Calculated properties

a-InGaZnO (In:Ga:Zn = 3:1:1), In atom (bonded to 5 O and 1 H; to 6 O without the defect; 1.93 Å from the defect) at an O vacancy holding two H (charge 0; as two H on metals; the missing O was bonded to 2 In and 2 Zn; nearest metals Zn at 1.9 Å, In at 2.2 Å, Zn at 2.5 Å, In at 2.5 Å and Zn at 3.0 Å) by r²SCAN (remark: not checked against measurements; a learned potential made the glass; with the core hole its sign may differ) => initial-state In 1s binding-energy shift (relative to its element's mean in the defect-free film) 0.20 eV, initial-state In 1s binding-energy shift (relative to the same atom without the defect) 0.21 eV
lone In adatom on H/Si(111) with every first-layer Si atom bearing one H, non-reacted adsorption configuration by rev-vdW-DF2 (remark: the same calculation in r2SCAN+rVV10 missed its lab check) => binding energy against the free atom (positive if bound) 0.79 eV
Al substituting for Co at the Σ11 (113)[1-10] symmetric tilt grain boundary in fluorite CoSi2, substituting for Co 3.6 Å from the boundary plane, one solute atom per 0.94 nm² by r²SCAN (remark: not checked against measurements) => segregation energy from a substitutional site in bulk CoSi2 (negative if bound) -0.29 eV
m-hafnium(IV) oxide, Cr incorporated on the Hf sublattice, charge -2, spin 2, about C1 symmetry, nucleus: Cr with 4 O at 1.98 to 2.13 Å, part of the defect and with the most spin by DD-PBE0 on HSE06 geometries (remark: transition-metal guests' couplings missed their lab check; the orbital term is left out, and may be large) => isotropic ⁵³Cr hyperfine coupling a 17.3 MHz, axial ⁵³Cr hyperfine coupling b (A∥ = a + 2b) -5.24 MHz
nickel disilicide (NiSi2) [#225], freestanding 1.79-nm-thick (100)-oriented thin film, conduction along [011] at 300 K, 13 layers of atoms, each face ending in silicon by PBEsol on rescaled r2SCAN geometries (remark: not checked against measurements) => ballistic conductance per width (Fermi level shifted by -0.2 eV) 14.4 G₀/nm, ballistic conductance per width (Fermi level shifted by -0.1 eV) 14.8 G₀/nm, ballistic conductance per width (Fermi level shifted by +0.1 eV) 16.0 G₀/nm, ballistic conductance per width (Fermi level shifted by +0.2 eV) 16.0 G₀/nm
reaction 3 Mo(CO)6(g) + SiCl4(g) + 2 H2(g) → Mo3Si(s) + 18 CO(g) + 4 HCl(g) by ωB97M-V with measured sublimation enthalpies and rev-vdW-DF2's formation energy of the solid (remark: this method missed its lab check) => reaction enthalpy at 298 K 8.27 eV
RhCl(PF3)2 + HCOOH → Rh(HCOO)(PF3)2 + HCl (gas-phase protonolysis) by ωB97M-V//ωB97X-D3(BJ) (remark: this method missed its lab check on transition metals' reaction enthalpies) => reaction enthalpy at 298 K -20.9 kJ/mol, Gibbs energy of reaction at 100 °C and 1 bar -5.6 kJ/mol, Gibbs energy of reaction at 200 °C and 1 bar -1.7 kJ/mol, Gibbs energy of reaction at 300 °C and 1 bar 2.0 kJ/mol, Gibbs energy of reaction at 400 °C and 1 bar 5.6 kJ/mol
a-BN with sp² hybridization, reaction B-N + NH3 → B-NH2 + H-N of one molecule with one B-N bond, one site chosen for a low-lying transition state, bond length 1.48 Å, 3 N on the attacked B, 3 B on the leaving N at 102° and 143° to the bond, molecule alongside prior to reaction by r2SCAN+rVV10 (remark: the glass is a bond-switching model) => distance from the attacked B to the leaving N 1.59 Å, distance from the attacked B to the molecule's N 1.62 Å, distance from the molecule's N to the transferred H 1.02 Å, distance from the leaving N to the transferred H 2.75 Å